According to GGA-PBEsol, BaIrGa2 (P6_3/mmc) has a volume of 23.0 Å³/atom. At the r²SCAN level, CsRb4I5 (R-3m) shows a volume of 52.2 Å³/atom. According to GGA-PBEsol, NbMoCo5Al (Amm2) has a volume of 11.8 Å³/atom. At the PET-OMAD-S (machine-learned potential) level, Ta2NbP3 (R32) shows a volume of 15.5 Å³/atom. At the GGA-PBEsol level, LaPdGa2Ge (C2) (remark: doubtful: it relaxed to a cell whose proportions differ from the given one's by over 8%) shows a volume of 19.1 Å³/atom. According to rev-vdW-DF2, CdSn2Se2S (I4/mmm) has a volume of 25.4 Å³/atom. According to r²SCAN+rVV10, beta-NaN3 has a volume of 14.0 Å³/atom. According to HSE12s, GaIn3AlN5 (Imm2) has a volume of 13.3 Å³/atom.